Simulation summary

With optB88-vdW, we obtain for KLiTaNbO6 [C2] a directional harmonic mean hole mass ⟨1/m_h*⟩⁻¹ of 1.512 m_e.
Calculations on HfSnO4 [R-3m] with LAK yield a directional harmonic mean hole mass ⟨1/m_h*⟩⁻¹ of 1.120 m_e.